DFT results

Compound & Space group & Case & Method & Calculated max. energy gap near E$_{F}$ [eV] & Calculated E$_{gap}$ (HOMO-LUMO) [eV] \\
\hline
CsRb2YI6 & R3 & neutral Cs-on-Rb antisite (site 2 of 2), 30-atom cell & HSE06 & 4.609 & 4.609 \\